Computed values

## electron-impact dissociative attachment of NbOBr3 gas forming NbBr3 and O⁻
CCSD(T)//ωB97X-D3(BJ) results
remark: not checked against measurements; some of this molecule's thresholds have a large triples correction
thermochemical threshold energy at 0 K: 6.25 eV